Relaxed structures from a DFT study of interstitial H in amorphous In-W oxide (In:W = 14:1)

They can include metastable forms and reference structures, such as a clean host or a free molecule. Learned potentials proposed many of the starting structures, and made any amorphous part.

A periodic cell (HIn56O96W4, charge +1), relaxed in HSE06:
157
Lattice="12.7954 0 0 0 12.7954 0 0 0 12.7954" pbc="T T T"
O 8.276 0.28 0.172
O 1.54 1.544 0.221
O 0.276 8.261 0.343
O 5.044 12.691 0.282
O 6.555 2.728 0.369
O 0.38 4.71 0.744
O 3.951 9.899 0.654
O 9.799 10.112 0.689
In 1.646 9.841 0.754
In 5.178 4.364 1.097
O 3.929 2.538 1.226
In 1.404 6.496 1.229
O 5.603 6.952 1.186
In 11.185 8.617 1.177
In 0.37 0.21 1.277
In 6.623 0.865 1.308
O 7.627 5.065 1.314
O 11.078 0.276 1.386
In 1.855 3.231 1.494
O 9.772 6.982 1.5
O 3.032 5.087 1.558
O 9.49 2.782 1.755
In 11.384 3.779 1.78
In 8.026 10.69 1.81
O 1.958 11.551 1.784
In 7.646 7.068 1.954
In 4.352 11.54 1.967
O 2.307 8.214 2.061
In 4.413 8.325 2.082
O 0.062 2.452 2.346
O 6.413 11.883 2.466
O 11.538 10.433 2.637
In 7.889 3.583 2.751
O 7.473 8.952 2.819
O 11.939 8.015 3.096
O 3.554 0.251 3.193
O 5.293 4.172 3.213
O 6.702 1.8 3.317
In 4.407 2.114 3.319
O 0.196 0.003 3.447
O 4.123 9.927 3.423
O 8.887 11.884 3.363
In 10.794 12.541 3.363
O 11.363 4.92 3.451
In 10.36 6.707 3.505
In 3.269 5.145 3.641
O 2.54 3.138 3.671
O 1.349 6.238 3.765
O 3.996 7.113 3.953
In 1.981 11.932 4.009
O 8.353 6.611 4.106
In 2.088 8.157 4.173
O 0.984 9.938 4.182
W 11.899 9.722 4.258
In 0.012 1.865 4.366
In 7.391 12.637 4.527
O 10.79 1.377 4.695
O 8.312 3.8 4.76
O 10.174 8.883 4.836
In 8.022 8.653 4.897
In 12.704 5.487 5.05
O 5.466 12.282 5.044
In 5.324 10.189 5.057
O 11.477 11.181 5.123
O 6.059 8.259 5.45
In 6.55 2.997 5.517
O 0.336 3.505 5.51
O 4.577 2.236 5.555
O 10.82 6.365 5.63
O 7.41 10.606 5.632
O 1.681 1.015 5.675
In 5.056 6.511 5.688
In 2.487 3.023 5.835
O 3.283 5.014 5.802
O 12.371 8.45 5.83
O 2.974 11.414 5.827
In 8.936 5.36 6.023
O 7.847 1.375 6.192
O 6.198 4.888 6.336
O 2.365 8.713 6.263
In 4.294 0.324 6.449
In 9.993 1.953 6.483
O 8.895 7.689 6.7
W 10.793 8.118 6.712
O 10.363 3.948 7.02
O 0.511 5.66 7.093
O 4.691 10.261 7.146
W 2.79 10.12 7.25
O 11.999 1.542 7.504
O 10.59 9.7 7.474
In 1.078 0.483 7.624
In 12.446 3.772 7.622
In 2.495 5.577 7.728
O 4.405 6.741 7.653
In 6.864 10.874 7.687
O 1.76 3.299 7.818
O 5.841 12.768 7.902
O 8.253 5.354 8.037
O 1.474 11.18 7.965
O 3.239 0.831 8.189
O 11.027 7.166 8.261
In 5.836 4.944 8.421
O 8.486 11.929 8.386
In 7.559 1.113 8.474
O 6.904 9.005 8.503
O 9.458 1.945 8.638
In 8.154 7.334 8.74
In 5.07 8.251 8.922
O 3.173 9.331 8.856
O 6.567 3.083 8.954
O 3.806 4.535 9.148
H 2.562 7.733 9.069
In 10.096 10.862 9.137
In 9.46 4.042 9.219
O 2.129 6.927 9.412
In 11.449 1.292 9.588
In 2.534 2.53 9.574
O 11.784 11.947 9.595
In 4.685 0.151 9.71
O 0.916 1.008 9.703
O 11.624 3.534 9.655
O 6.394 6.544 9.701
O 9.425 8.634 9.813
O 12.257 8.76 9.953
O 9.785 5.947 10.311
W 11.057 7.443 10.252
O 5.58 11.126 10.288
O 6.745 0.858 10.459
In 0.925 11.787 10.628
O 4.218 2.015 10.77
O 12.411 6.297 10.767
O 1.7 3.871 10.975
In 3.177 5.334 10.98
In 1.152 7.976 11.042
O 4.657 8.29 10.956
O 9.243 11.122 11.039
O 3.047 12.231 11.018
In 6.303 2.897 11.053
O 8.4 3.659 11.196
O 1.894 9.884 11.397
In 4.045 10.259 11.397
O 10.653 1.124 11.485
In 12.521 4.311 11.458
In 7.231 11.889 11.456
O 5.119 4.913 11.842
In 5.898 6.927 11.821
In 8.742 9.152 11.846
O 10.591 7.96 11.932
O 2.373 6.754 12.17
O 7.88 7.236 12.311
In 9.056 5.457 12.386
In 3.452 1.056 12.503
O 12.713 11.602 12.458
In 10.588 12.006 12.467
In 9.285 2.207 12.553
O 10.718 4.152 12.58
O 7.137 10.2 12.702

A periodic cell (HIn56O96W4, charge +1), relaxed in r2SCAN:
157
Lattice="12.7954 0 0 0 12.7954 0 0 0 12.7954" pbc="T T T"
O 8.298 0.247 0.201
O 1.56 1.518 0.202
O 5.054 12.635 0.248
O 6.658 2.714 0.319
O 0.159 8.409 0.435
O 0.376 4.704 0.726
In 1.71 9.887 0.73
O 4.012 9.919 0.697
O 9.713 10.154 0.696
In 5.234 4.397 1.054
In 1.454 6.481 1.121
O 5.553 6.927 1.137
O 4.004 2.53 1.198
In 0.368 0.228 1.303
In 6.614 0.872 1.297
O 7.6 5.07 1.284
In 11.037 8.691 1.325
O 11.068 0.295 1.405
In 1.877 3.221 1.445
O 3.059 5.075 1.472
O 9.706 7.024 1.55
O 9.48 2.763 1.759
In 11.365 3.771 1.757
In 7.937 10.686 1.782
O 1.986 11.579 1.806
In 7.589 7.074 1.942
O 2.288 8.224 1.986
In 4.325 11.574 2.024
In 4.449 8.348 2.104
O 0.064 2.431 2.299
O 6.384 11.91 2.485
O 11.474 10.425 2.677
In 7.896 3.602 2.755
O 7.328 8.954 2.823
O 11.94 7.997 3.129
O 3.528 0.298 3.224
O 5.323 4.212 3.186
O 6.7 1.813 3.331
In 4.439 2.141 3.305
O 11.34 4.915 3.436
O 8.859 11.789 3.393
In 10.752 12.51 3.364
O 4.045 9.924 3.471
O 0.167 12.772 3.46
O 2.544 3.143 3.614
In 3.27 5.154 3.574
In 10.318 6.701 3.551
O 1.362 6.235 3.688
O 4.012 7.121 3.895
O 8.285 6.617 4.142
In 2.082 8.174 4.113
In 1.972 11.952 4.059
O 0.973 9.96 4.188
In 12.778 1.857 4.332
W 11.887 9.715 4.32
In 7.396 12.583 4.58
O 10.753 1.387 4.65
O 8.398 3.742 4.764
O 10.139 8.87 4.835
In 7.998 8.68 4.929
In 12.707 5.502 4.997
O 5.435 12.269 5.019
In 5.256 10.181 5.132
O 11.465 11.194 5.166
O 4.579 2.256 5.542
In 6.587 2.954 5.493
O 0.335 3.496 5.459
O 6.04 8.265 5.486
O 1.722 0.959 5.639
O 10.791 6.352 5.65
In 5.102 6.464 5.604
O 3.324 5.004 5.737
O 7.371 10.601 5.713
In 2.48 3.021 5.784
O 12.37 8.431 5.818
O 3.054 11.334 5.828
In 8.831 5.38 6.037
O 7.86 1.33 6.179
O 6.314 4.89 6.246
O 2.338 8.653 6.226
In 4.271 0.342 6.422
In 9.984 1.998 6.445
O 8.905 7.677 6.782
W 10.792 8.082 6.753
O 10.344 3.991 7.038
O 0.534 5.666 7.012
W 2.721 10.062 7.243
O 4.655 10.118 7.278
O 10.614 9.712 7.443
O 11.989 1.552 7.459
In 1.06 0.505 7.612
In 12.445 3.802 7.593
O 4.502 6.671 7.595
In 2.551 5.564 7.669
O 1.73 3.246 7.764
In 6.832 10.836 7.804
O 1.386 11.152 7.85
O 5.838 12.764 7.856
O 8.186 5.348 8.065
O 3.222 0.808 8.177
O 11.175 7.206 8.313
In 7.576 1.109 8.444
In 5.863 4.94 8.367
O 8.48 11.92 8.419
O 9.477 1.945 8.618
O 6.932 8.966 8.626
O 6.59 3.047 8.858
In 8.208 7.298 8.9
In 5.017 8.236 8.855
O 2.985 9.251 8.881
O 3.876 4.367 9.072
In 10.106 10.841 9.134
In 9.468 4.068 9.203
O 2.214 6.503 9.433
In 2.591 2.544 9.521
In 11.419 1.291 9.562
O 11.626 3.529 9.634
O 11.792 11.946 9.612
In 4.721 0.188 9.671
O 0.912 1.02 9.699
O 6.345 6.538 9.732
O 9.562 8.71 9.819
O 12.539 8.701 10.105
O 5.655 11.146 10.192
O 9.694 6.073 10.258
W 11.225 7.466 10.307
O 6.78 0.893 10.447
In 1.864 8.173 10.463
In 0.939 11.852 10.669
O 4.269 2.024 10.757
O 12.329 6.167 10.802
In 3.128 5.298 10.918
O 4.542 8.357 10.909
In 6.281 2.954 10.984
O 9.265 11.159 11.045
O 3.104 12.272 10.988
O 1.743 3.742 11.061
O 8.373 3.717 11.133
O 1.986 9.983 11.434
In 7.279 11.924 11.423
O 10.638 1.185 11.491
In 12.54 4.194 11.461
In 4.215 10.392 11.488
O 5.108 4.899 11.791
In 5.828 6.967 11.778
In 8.753 9.167 11.808
O 10.664 7.995 11.982
O 2.34 6.87 12.084
In 9.039 5.505 12.311
O 7.843 7.28 12.298
H 12.705 8.442 12.294
In 3.487 1.071 12.479
In 9.199 2.251 12.537
O 12.714 11.601 12.489
In 10.565 12.062 12.478
O 10.68 4.161 12.558
O 7.072 10.193 12.632

A periodic cell (HIn56O96W4, charge +1), relaxed in HSE06:
157
Lattice="12.7954 0 0 0 12.7954 0 0 0 12.7954" pbc="T T T"
O 8.257 0.344 0.18
O 1.533 1.548 0.184
O 6.509 2.781 0.334
O 5.038 12.703 0.306
O 0.132 8.465 0.437
O 0.353 4.731 0.693
In 1.714 9.921 0.728
O 3.992 9.94 0.696
O 9.761 10.177 0.677
In 1.424 6.515 1.02
In 5.128 4.393 1.059
O 3.894 2.573 1.204
O 5.595 6.981 1.166
In 0.372 0.24 1.283
In 6.61 0.923 1.318
O 7.676 5.104 1.289
O 11.072 0.259 1.356
In 1.823 3.246 1.446
In 11.044 8.73 1.379
O 2.968 5.128 1.483
O 9.747 7.081 1.6
O 9.512 2.779 1.739
In 11.363 3.842 1.763
In 7.988 10.714 1.802
O 1.987 11.596 1.816
In 7.638 7.1 1.934
O 2.25 8.208 1.972
In 4.371 11.58 2.04
In 4.396 8.332 2.093
O 0.025 2.47 2.288
O 6.433 11.937 2.471
In 7.941 3.629 2.72
O 11.431 10.444 2.748
O 7.506 8.965 2.835
O 3.565 0.301 3.226
O 5.183 4.292 3.17
O 11.953 8.044 3.171
O 6.643 1.95 3.27
In 4.382 2.184 3.292
In 10.772 12.533 3.33
O 0.16 0.01 3.419
O 4.106 9.919 3.44
O 8.888 11.816 3.421
O 11.36 4.944 3.459
O 2.48 3.153 3.618
In 3.17 5.178 3.587
In 10.361 6.728 3.581
O 1.324 6.269 3.852
O 3.957 7.126 3.904
In 1.966 12.012 4.047
In 2.054 8.186 4.133
O 8.346 6.593 4.186
O 0.981 9.978 4.198
In 12.768 1.888 4.309
W 11.906 9.743 4.372
O 10.767 1.373 4.654
O 8.403 3.732 4.728
In 7.463 12.467 4.696
In 8.029 8.656 4.937
O 10.16 8.896 4.9
O 5.487 12.227 5.014
In 12.689 5.497 5.104
In 5.282 10.138 5.118
O 11.511 11.21 5.215
O 6.057 8.215 5.349
In 6.603 2.893 5.408
O 4.579 2.217 5.52
O 0.302 3.497 5.488
In 5.172 6.396 5.501
O 1.667 0.97 5.574
O 3.309 4.954 5.739
O 10.813 6.358 5.694
In 2.472 2.998 5.78
O 7.379 10.541 5.775
O 3.036 11.389 5.804
O 12.365 8.45 5.86
In 8.883 5.333 6.016
O 7.877 1.296 6.16
O 6.301 4.796 6.206
O 2.333 8.71 6.264
In 4.335 0.312 6.418
In 10.002 1.948 6.456
O 8.913 7.726 6.807
W 10.777 8.122 6.779
O 10.355 3.942 7.035
O 0.601 5.569 7.143
W 2.74 10.135 7.231
O 4.659 10.177 7.2
O 11.946 1.481 7.48
O 4.612 6.615 7.487
O 10.66 9.727 7.503
In 1.107 0.583 7.584
In 12.451 3.72 7.625
In 2.627 5.627 7.631
O 1.65 2.932 7.728
O 1.401 11.202 7.833
In 6.777 10.769 7.871
O 5.86 12.74 7.877
O 8.202 5.344 8.023
O 3.274 0.755 8.169
In 5.864 4.889 8.315
O 11.138 7.201 8.312
O 8.441 11.861 8.43
In 7.573 1.07 8.457
O 9.453 1.917 8.614
O 6.789 8.874 8.615
O 6.6 3.05 8.912
In 8.141 7.284 8.883
In 4.89 8.085 8.914
O 3.048 9.393 8.897
O 3.802 4.34 8.978
In 9.449 4.037 9.182
In 10.079 10.838 9.159
O 2.679 6.761 9.341
In 2.596 2.526 9.515
In 11.432 1.247 9.559
O 11.601 3.486 9.636
In 4.719 0.173 9.688
O 0.917 0.976 9.697
O 6.318 6.447 9.742
O 11.749 11.907 9.729
O 9.502 8.679 9.83
O 12.507 8.658 10.078
O 9.674 6.038 10.25
O 5.662 11.156 10.245
W 11.178 7.435 10.295
O 6.765 0.872 10.447
In 1.787 8.215 10.396
O 12.301 6.141 10.724
In 0.966 11.857 10.665
O 4.25 2.022 10.759
O 1.708 3.821 10.935
In 3.137 5.331 10.851
In 6.301 2.906 11.012
O 4.601 8.352 10.974
O 3.116 12.268 11.02
O 9.249 11.159 11.062
O 8.397 3.655 11.156
In 12.522 4.199 11.436
O 1.977 9.975 11.426
O 10.693 1.159 11.486
In 4.194 10.365 11.474
In 7.279 11.933 11.465
O 5.02 4.962 11.823
In 5.861 6.953 11.803
In 8.766 9.165 11.835
O 2.178 6.845 11.949
O 10.672 7.972 11.962
In 9.011 5.454 12.283
O 7.871 7.263 12.296
H 12.656 8.497 12.306
In 10.65 12.021 12.411
In 3.468 1.085 12.493
In 9.301 2.221 12.539
O 12.772 11.594 12.494
O 10.689 4.172 12.554
O 7.125 10.213 12.675

A periodic cell (HIn56O96W4, charge -1), relaxed in r2SCAN:
157
Lattice="12.7954 0 0 0 12.7954 0 0 0 12.7954" pbc="T T T"
O 1.549 1.484 0.202
H 3.774 6.752 0.154
O 8.296 0.259 0.285
O 5.118 12.661 0.263
O 6.667 2.711 0.367
O 0.232 8.265 0.526
O 4.702 6.691 0.551
O 9.845 10.185 0.612
O 0.289 4.703 0.692
O 4.059 9.885 0.678
In 1.717 9.726 0.805
In 5.092 4.426 0.965
O 3.954 2.549 1.167
In 1.32 6.523 1.159
In 11.119 8.653 1.226
In 0.373 0.157 1.281
O 7.287 5.266 1.257
O 11.071 0.315 1.408
In 6.628 0.876 1.4
In 1.788 3.211 1.414
O 2.886 5.023 1.517
O 9.614 6.911 1.47
O 9.334 2.945 1.763
In 11.284 3.806 1.762
In 8.135 10.8 1.82
O 1.985 11.5 1.774
In 7.475 7.306 2.023
O 2.52 8.119 1.975
In 4.371 11.495 1.998
In 4.742 8.282 2.088
O 12.789 2.468 2.275
O 6.416 11.845 2.531
In 7.664 3.752 2.693
O 11.486 10.46 2.696
O 8.195 9.073 2.941
O 3.55 0.266 3.135
O 5.261 4.208 3.122
O 11.774 8.03 3.157
In 4.38 2.146 3.293
O 0.244 0.02 3.435
O 6.625 1.83 3.37
O 11.352 4.979 3.424
O 8.897 12.014 3.409
In 10.836 12.563 3.395
In 10.221 6.699 3.508
O 3.998 9.89 3.528
O 2.482 3.106 3.635
In 3.176 5.153 3.591
O 1.344 6.341 3.744
O 4.075 7.039 3.902
In 2.016 11.912 4.02
In 2.276 8.257 4.07
O 1.002 9.93 4.15
In 0.068 1.914 4.296
O 8.271 6.626 4.26
W 11.905 9.728 4.317
In 7.381 12.588 4.624
O 10.843 1.439 4.669
O 8.323 3.779 4.683
In 12.686 5.581 5.017
In 8.083 8.759 5.028
O 10.211 8.995 5.019
O 5.411 12.303 5.035
In 5.224 10.216 5.18
O 11.572 11.238 5.167
O 6.082 8.316 5.402
In 6.586 2.918 5.471
O 0.329 3.554 5.46
In 5.211 6.471 5.535
O 1.76 0.956 5.617
O 4.559 2.259 5.553
O 3.281 4.987 5.742
O 10.789 6.397 5.654
In 2.474 3.036 5.831
O 12.429 8.411 5.834
O 7.353 10.661 5.764
O 3.07 11.326 5.84
In 8.893 5.344 6.008
O 7.875 1.341 6.197
O 6.26 4.842 6.239
O 2.321 8.643 6.268
In 4.236 0.353 6.443
In 9.998 1.954 6.463
O 8.953 7.8 6.845
W 10.86 8.138 6.788
O 10.352 3.962 6.99
O 0.538 5.641 7.069
W 2.645 10.083 7.268
O 4.624 10.094 7.319
O 11.904 1.495 7.494
O 4.497 6.731 7.494
In 1.033 0.573 7.592
In 12.418 3.782 7.588
In 2.552 5.756 7.594
O 10.815 9.74 7.562
O 1.578 2.927 7.75
O 1.275 11.181 7.751
In 6.824 10.855 7.857
O 5.83 12.77 7.879
O 8.215 5.352 8.008
O 3.206 0.727 8.217
In 5.79 4.892 8.309
O 11.144 7.169 8.339
O 8.512 11.95 8.337
In 7.565 1.114 8.469
O 6.912 8.966 8.624
O 9.438 1.989 8.652
O 6.527 3.027 8.843
In 4.956 8.291 8.777
O 3.735 4.359 8.905
In 8.217 7.306 8.863
O 2.881 9.356 8.925
In 9.431 4.101 9.24
In 10.065 10.847 9.169
O 2.301 6.643 9.411
In 2.526 2.488 9.535
In 11.376 1.296 9.6
O 11.591 3.545 9.63
O 6.325 6.496 9.584
In 4.703 0.166 9.695
O 0.87 0.972 9.724
O 11.706 11.96 9.747
O 9.531 8.744 9.83
O 12.45 8.763 10.062
O 5.645 11.14 10.24
O 9.66 6.087 10.273
W 11.204 7.48 10.314
O 6.762 0.897 10.476
In 1.679 8.13 10.602
O 4.215 2.001 10.749
In 0.912 11.829 10.697
In 3.089 5.259 10.801
O 12.373 6.206 10.762
O 4.566 8.343 10.822
In 6.255 2.951 10.989
O 1.67 3.752 11.002
O 9.149 11.227 11.036
O 3.089 12.242 11.021
O 8.301 3.78 11.143
O 10.555 1.261 11.515
In 12.469 4.232 11.462
O 1.952 9.953 11.481
In 4.142 10.322 11.455
O 5.077 4.744 11.601
In 5.848 6.869 11.577
In 7.177 11.955 11.559
In 8.729 9.219 11.817
O 10.583 7.931 11.982
O 2.377 6.762 12.105
O 7.74 7.353 12.241
In 9.024 5.639 12.412
In 10.55 12.109 12.438
In 3.491 1.036 12.506
O 10.605 4.198 12.547
O 12.662 11.627 12.474
In 9.104 2.324 12.562
O 7.123 10.231 12.773

A periodic cell (HIn56O96W4, charge -1), relaxed in HSE06:
157
Lattice="12.7954 0 0 0 12.7954 0 0 0 12.7954" pbc="T T T"
H 3.786 6.736 0.138
O 8.275 0.342 0.229
O 1.529 1.478 0.237
O 5.063 12.69 0.308
O 6.564 2.746 0.391
O 4.705 6.673 0.529
O 0.245 8.27 0.584
O 9.854 10.185 0.626
O 0.293 4.702 0.672
O 4.076 9.883 0.689
In 1.761 9.697 0.813
In 5.053 4.412 0.953
In 1.337 6.518 1.116
O 3.885 2.564 1.167
O 7.329 5.277 1.249
In 11.125 8.659 1.238
In 0.382 0.117 1.276
O 11.087 0.292 1.398
In 6.615 0.879 1.37
In 1.76 3.212 1.444
O 2.856 5.032 1.544
O 9.608 6.945 1.477
O 9.335 2.96 1.738
In 11.279 3.842 1.767
In 8.133 10.773 1.84
O 1.978 11.47 1.784
O 2.546 8.091 1.979
In 4.376 11.491 2.015
In 7.463 7.294 2.077
In 4.759 8.256 2.097
O 12.762 2.514 2.312
O 6.426 11.852 2.507
In 7.642 3.733 2.646
O 11.472 10.47 2.731
O 8.2 9.072 2.968
O 5.247 4.2 3.091
O 3.556 0.25 3.155
O 11.757 8.056 3.174
O 6.605 1.829 3.336
In 4.362 2.144 3.272
O 0.243 0.03 3.415
O 11.34 5.01 3.423
O 8.891 12.038 3.386
In 10.835 12.55 3.379
In 10.225 6.726 3.511
O 4.037 9.87 3.523
O 2.489 3.113 3.641
In 3.164 5.158 3.61
O 1.346 6.349 3.804
O 4.07 7.027 3.941
In 2.002 11.927 4.024
In 2.276 8.25 4.063
O 1.004 9.922 4.144
In 0.029 1.906 4.304
O 8.3 6.641 4.284
W 11.914 9.736 4.336
O 8.26 3.82 4.642
In 7.379 12.599 4.599
O 10.829 1.39 4.69
In 12.677 5.571 5.033
In 8.097 8.758 5.043
O 10.221 9.019 5.049
O 5.435 12.279 5.047
In 5.242 10.201 5.171
O 11.605 11.236 5.183
In 6.567 2.934 5.446
O 6.1 8.31 5.415
O 4.56 2.235 5.537
O 0.316 3.545 5.452
O 1.708 0.961 5.606
In 5.212 6.481 5.563
O 10.797 6.413 5.667
In 2.458 3.016 5.816
O 3.263 4.956 5.757
O 7.369 10.661 5.752
O 3.069 11.353 5.831
O 12.423 8.43 5.851
In 8.941 5.314 5.99
O 7.861 1.359 6.183
O 2.323 8.685 6.248
O 6.213 4.826 6.268
In 4.277 0.343 6.449
In 9.996 1.918 6.479
W 10.861 8.158 6.802
O 10.367 3.921 6.937
O 8.968 7.844 6.863
O 0.534 5.603 7.078
W 2.66 10.101 7.25
O 4.625 10.111 7.295
O 11.9 1.477 7.507
O 4.471 6.743 7.496
In 1.041 0.573 7.584
In 12.413 3.756 7.579
In 2.541 5.741 7.59
O 10.836 9.744 7.586
O 1.573 2.899 7.738
O 1.304 11.192 7.746
In 6.859 10.854 7.824
O 5.845 12.753 7.899
O 8.272 5.36 7.982
O 3.231 0.725 8.202
In 5.76 4.878 8.321
O 11.133 7.184 8.346
O 8.514 11.95 8.369
In 7.554 1.125 8.478
O 9.425 1.994 8.648
O 6.905 8.974 8.605
In 4.963 8.297 8.762
O 6.539 3.05 8.885
O 3.72 4.354 8.897
In 8.219 7.306 8.857
O 2.894 9.356 8.895
In 10.078 10.851 9.178
In 9.417 4.101 9.255
O 2.292 6.631 9.401
In 2.525 2.481 9.52
In 11.387 1.29 9.594
O 11.573 3.539 9.622
O 6.332 6.486 9.557
In 4.697 0.157 9.708
O 0.884 0.96 9.707
O 11.717 11.96 9.739
O 9.528 8.741 9.841
O 12.463 8.724 10.073
O 9.651 6.086 10.282
W 11.195 7.476 10.316
O 5.638 11.16 10.293
O 6.745 0.898 10.472
In 1.706 8.14 10.565
O 4.195 1.988 10.747
In 0.924 11.84 10.698
In 3.069 5.251 10.786
O 12.333 6.191 10.758
O 4.59 8.351 10.802
In 6.254 2.945 11.014
O 1.649 3.753 10.961
O 9.181 11.221 11.048
O 3.078 12.237 11.029
O 8.311 3.751 11.166
In 12.46 4.233 11.45
O 10.596 1.252 11.509
O 1.97 9.934 11.489
In 4.15 10.319 11.474
In 7.22 11.962 11.532
O 5.054 4.747 11.585
In 5.849 6.862 11.555
In 8.746 9.212 11.835
O 10.6 7.944 11.981
O 2.375 6.764 12.073
O 7.742 7.35 12.183
In 9.011 5.649 12.436
In 10.575 12.102 12.432
In 3.461 1.05 12.506
In 9.168 2.328 12.548
O 12.669 11.632 12.452
O 10.611 4.222 12.555
O 7.168 10.268 12.771
